Relaxed structures from a DFT study of the aqueous cleavage of the Cd-S bond of Cd(OH)(H2O)2-SH (a cluster model of CdS) by OH⁻; 3 further explicit waters, hydrolysis

They can include metastable forms and fragments. Learned potentials proposed many of the starting structures.

The reactants' complex (1 Cd, 13 H, 7 O and 1 S atoms, charge -1, singlet), relaxed in B3LYP-D4 in a continuum of water:
22
pbc="F F F"
O 0.774 0.787 1.512
Cd -0.783 -0.789 1.439
O -2.015 0.351 -0.313
O 0.129 -2.202 0.019
S -2.274 -1.379 3.314
O -0.122 2.347 -0.342
O 1.277 0.782 -2.223
O 2.348 -0.687 -0.111
O -0.784 -1.176 -2.244
H 0.914 1.098 2.417
H -1.509 1.195 -0.38
H -1.715 -0.167 -1.103
H 0.026 -3.121 0.303
H 1.653 -1.399 -0.121
H -2.037 -0.243 4.001
H 0.269 1.854 0.459
H 1.754 0.254 -1.536
H 0.802 1.456 -1.689
H -0.138 3.288 -0.116
H 1.958 -0.063 0.558
H -0.444 -1.682 -1.446
H -0.083 -0.504 -2.396

The products' complex (1 Cd, 13 H, 7 O and 1 S atoms, charge -1, singlet), relaxed in B3LYP-D4 in a continuum of water:
22
pbc="F F F"
O 1.52 1.641 -2.208
Cd -0.071 1.038 -0.96
O -1.987 1.351 -0.065
O -0.382 -1.281 -1.272
S 2.076 -2.266 0.447
O 1.107 0.741 1.065
O -1.244 1.034 2.466
O -2.936 -1.114 -0.258
O 3.598 0.231 -1.217
H 1.305 1.401 -3.122
H 0.372 0.721 1.725
H -2.441 2.139 -0.398
H -1.269 -1.437 -0.866
H 0.289 -1.713 -0.673
H 1.677 -2.48 1.717
H 1.447 -0.19 0.986
H -1.682 0.23 2.783
H -1.631 1.203 1.556
H -3.077 -1.433 0.646
H -2.696 -0.145 -0.162
H 2.824 0.733 -1.6
H 3.2 -0.405 -0.591

The products' complex (1 Cd, 13 H, 7 O and 1 S atoms, charge -1, singlet), relaxed in B3LYP-D4 in a continuum of water:
22
pbc="F F F"
O 1.996 0.582 -0.49
Cd -0.287 0.2 -0.126
O -1.135 2.16 0.216
O -0.843 -1.872 -0.396
S 3.473 -0.477 2.036
O 0.307 -0.224 2.197
O -1.925 2.791 -2.166
O -0.374 0.608 -2.581
O -0.926 -2.692 2.066
H 2.315 0.113 -1.277
H -0.056 -1.134 2.324
H -1.824 2.095 0.894
H 2.541 0.223 0.278
H -1.673 -1.918 -0.893
H 3.436 -1.777 1.679
H 1.298 -0.33 2.224
H -1.668 2.624 -1.193
H -1.521 3.639 -2.402
H -0.96 1.409 -2.608
H -0.886 -0.101 -2.999
H -0.347 -3.465 2.14
H -0.939 -2.456 1.076
